Crystal & System & Theory & Remark & Apparent activation barrier, referenced to the gas-phase reactant [eV] \\
\hline
the reaction CH3CH(CH3)OH* → CH3C(CH3)OH* + H* on Ir(111) precovered with 1.9 (Cp) per nm² & 1.61 nm² cell & r²SCAN+rVV10//rev-vdW-DF2 & the same calculation in rev-vdW-DF2 missed its lab check on clean surfaces' barriers; the layer has a lower arrangement that the search missed; any barrier to entering the layer is left out & -0.07 \\
CH3CH(CH3)OH* → CH3CH(CH3)O* + H* step on ruthenium(0001) carrying 1.9 preadsorbed 1,3-cyclohexadiene (chd) molecules per nm² & 1.59 nm² cell, chd: 1,3-cyclohexadiene & r²SCAN+rVV10//rev-vdW-DF2 & the same calculation in rev-vdW-DF2 missed its lab check on clean surfaces' barriers; any barrier to entering the layer is left out & -0.43 \\
Mo(PF3)6* dissociation into Mo(PF3)5* and PF3* on I-precovered Mo(110) (3.4 I/nm²) & 1.75 nm² surface supercell & optB88-vdW//rev-vdW-DF2 & the same calculation in rev-vdW-DF2 missed its lab check on clean surfaces' barriers; the barrier may be too high, as the path starts above the reactants' lowest state; only an estimate, as no saddle converged & 0.75 \\
reaction Rh(EtCp)(chd)* → Rh(cyclo[CH2CHCHCHCHCH])(EtCp)* + H* on Rh(111) precovered with 7.6 CO per nm² & 1.57 nm² cell, chd: 1,3-cyclohexadiene & RPBE//rev-vdW-DF2 & any barrier to entering the layer is left out; the top lies below the separated reactants or products & 0.92 \\